Computed values

orthorhombic ZnCd$_2$CuO$_4$ (space group #38) by r2SCAN+D4 => highest spin moment of any atom 0.649 Bohr magnetons
tetragonal Fe$_4$YB$_4$ (space group #86) by DFT-PBE => highest spin moment of any atom 0.220 Bohr magnetons
VCl3 (space group R-3), +1.5% biaxial strain in the (0001) plane, other dimensions held by DFT (LDA) (remark: not the ground state) => highest spin moment of any atom 1.725 Bohr magnetons
trigonal VTiS$_4$ (space group #164), on the lattice of TiSnS4 by r2SCAN+rVV10 => highest spin moment of any atom 1.341 Bohr magnetons
TiBr2 (space group Fm-3m) by DFT-PBEsol => highest spin moment of any atom 1.621 Bohr magnetons
PtNiAu2 (space group P2/m) by DFT-PBEsol => highest spin moment of any atom 0.181 Bohr magnetons
ReCuPt4Ga2 (space group R-3m) by DFT-r2SCAN (remark: doubtful) => highest spin moment of any atom 1.851 Bohr magnetons
tetragonal VO (space group #139), at 2 GPa by PBE+U => highest spin moment of any atom 2.503 Bohr magnetons
monoclinic Cr$_2$Ge$_2$O$_7$ (space group #12) by PBE+U => highest spin moment of any atom 2.940 Bohr magnetons
orthorhombic FeLa$_2$O$_4$ (space group #64) by PBE+U => highest spin moment of any atom 3.670 Bohr magnetons
monoclinic CoTl$_4$O$_3$ (space group #15) by PBE+U => highest spin moment of any atom 2.560 Bohr magnetons
monoclinic NiP$_2$GeSe$_6$ (space group #5) by vdW-DF-C09 => highest spin moment of any atom 1.112 Bohr magnetons
orthorhombic Ni$_2$Rb$_3$KO$_4$ (space group #38), -2.4% biaxial strain in the (001) plane by DFT-HSE06 => highest spin moment of any atom 1.414 Bohr magnetons
Li2MnFeO4 (space group P2), +1.5% uniaxial strain along [010], other dimensions held by DFT-PBEsol => highest spin moment of any atom 3.592 Bohr magnetons, energy relative to the unstrained structure 0.847 meV/atom, uniaxial tensile stress (negative in compression) 2.641 GPa
orthorhombic CoAgNa$_4$O$_4$ (space group #31) by DFT-r2SCAN => highest spin moment of any atom 2.880 Bohr magnetons
orthorhombic Zn$_4$Gd$_7$Li$_4$Si$_{10}$ (space group #65) by PBE+U => highest spin moment of any atom 6.930 Bohr magnetons